| Crystal | Symmetry | Theory | Remark | Formation energy [eV per atom] |
|---|---|---|---|---|
| CuNbO3 | R-3 | r²SCAN | - | -2.12 |
| In4Ga2N3As3 | P3m1 | HSE06 | doubtful: it includes the strain energy of another functional's geometry | 0.07 |
| Ba2Zn7Sn | P-4m2, #115 | r²SCAN+D3(BJ) | doubtful: it includes the strain energy of another functional's geometry | -0.24 |
| BeCd3Se2Te2 | Pmm2, #25 | rSCAN | - | -0.59 |